DFT results

Formula; Space group; Case; Method; Remark; Result
amorphous In-Ga mixed oxide with a molar In-to-Ga ratio of 2:1; -; "O atom (neighbours Ga at 1.87 Å (which has 4 O), Ga at 1.91 Å (4 O), In at 2.33 Å (6 O), In at 2.37 Å (7 O); 3.96 Å from the defect) at an O vacancy (charge 0; the missing O was bonded to 3 In and 1 Ga; nearest metals In at 2.0 Å, In at 2.1 Å, In at 2.1 Å, Ga at 2.3 Å and Ga at 4.0 Å)"; HSE06 on r2SCAN geometries; "such values missed their lab check; a learned potential made the glass; it may ionize in a larger cell"; "C_Q (e²qQ/h) of ¹⁷O -4.06 MHz; quadrupole asymmetry parameter η 0.15"
HfZrO4; Pc; Al on Hf's site next to Ti on Hf's site, polar orthorhombic phase, Hf and Zr in alternate (001) planes, charge 0, spin 1/2, about C1 symmetry, nucleus: Ti with 7 O at 1.84 to 2.71 Å, part of the defect, 2.71 Å from the atom with the most spin; DD-PBE0 on HSE06 geometries; a lower, rearranged state exists; Voronoi atomic spin population ρ -0.005 electrons